First-principles data

| crystal | symmetry | system | functional | average in-plane normal stress (+ tensile, − compressive) [GPa] |
|---|---|---|---|---|
| rocksalt lithium chloride | Fm-3m, no. 225 | +3% biaxial strain in the (110) plane, other dimensions held | DFT-r2SCAN | 2.453 |